- KAcCl4 (Fd-3m): r2SCAN meta-GGA energy of formation -2.6 eV per atom
- Pb2CdZnSe4 (Pm), pressurized to 2 GPa: HSE06 hybrid DFT longest distance from Zn to its first shell of neighbours 2.489 Å, change in volume -7.115 %
- C14H12N2S4 (P-1), pressurized to 4 GPa: HSE06+D3(BJ) computed band gap 1.7 eV
- CrRh2S4 (Fd-3m): vdW-DF2 volume 19 Å³ per atom